Simulation summary

- otherwise hydrogen-terminated Ge(110) surface, reaction GeH3* + H* → GeH2* + H2(g) (elimination from an adsorbed fragment; the group's H leaves with the other site's H) at two bonded surface atoms (Ge-GeH3 and Ge-H), 1.36 nm² cell: transition-state theory on RPBE//r2SCAN+rVV10 (remark: not checked against measurements) log k (base 10, s⁻¹), 300 °C -1.0, log k (base 10, s⁻¹), 400 °C 1.1, log k (base 10, s⁻¹), 500 °C 2.7
- otherwise adsorbate-free Si(001)-2×1 at −1.5% in-plane strain, reaction SiH2Cl* → SiH2* + Cl* (decomposition of an adsorbed fragment; the group's Cl moves to a surface Si atom that is three or more bonds from its site, and its Si atom bonds to a surface Si atom that is two bonds from its site) at the two atoms of one dimer (Si-SiH2Cl and Si-Cl), 2.29 nm² cell: transition-state theory on r2SCAN+rVV10 (remark: this method missed its lab check on barriers; a state with two lone dangling bonds may have a lower, spin-polarized form; the reference surface relaxed to a lower form) log k (base 10, s⁻¹), 400 °C 8.2, log k (base 10, s⁻¹), 600 °C 9.0
- α-quartz SiO₂(0001) carrying 9.7 F per nm², etch step (*O)2SiF2 + F(g) → (*O)SiF3 + *O• (F• breaking the Si-O back bond, from the Si side), 1.44 nm² cell: transition-state theory on rev-vdW-DF2//r2SCAN+rVV10 (remark: r2SCAN+rVV10 missed its lab check on barriers; semilocal DFT tends to lower or remove radicals' barriers) base-10 logarithm of the forward rate constant in s⁻¹ at 25 °C, with the adsorbed state as the initial state 11.0, base-10 logarithm of the forward rate constant in s⁻¹ at 250 °C, with the adsorbed state as the initial state 11.5, base-10 logarithm of the forward rate constant in s⁻¹ at 600 °C, with the adsorbed state as the initial state 11.8
- β-Si3N4(0001) with 6.0 OH and 6.0 NH per nm², etch step (*N)2(*NH)Si(OH) + H2O(g) + H2O(g) → (*N)2Si(OH)2···*NH2 + H2O(g) (H2O adding across the Si-N back bond (to *NH), with a second H2O as the proton's relay), 1.50 nm² cell: transition-state theory on RPBE//r2SCAN+rVV10 (remark: r2SCAN+rVV10 missed its lab check on barriers; a higher saddle may lie on the way; the surface is metastable, as it has a lower form) log10 of the forward rate constant (s⁻¹) at 25 °C, starting from the adsorbed reactant -39.7, log10 of the forward rate constant (s⁻¹) at 250 °C, starting from the adsorbed reactant -17.7, log10 of the forward rate constant (s⁻¹) at 600 °C, starting from the adsorbed reactant -6.1